First-principles data

Q: What does r2SCAN+U give for Rb2UPuO6 [Fm-3m]?
A: The average net Bader charge per Rb atom is 0.84 e, the average net Bader charge per U atom is 3.00 e, the average net Bader charge per Pu atom is 2.49 e and the average net Bader charge per O atom is -1.20 e.

Task: estimate the DFT (r2SCAN) result for BiGa(SeO3)3 [P212121].
Answer: average net Bader charge per Bi atom 2.09 e, average net Bader charge per Ga atom 2.07 e, average net Bader charge per Se atom 2.11 e and average net Bader charge per O atom -1.16 e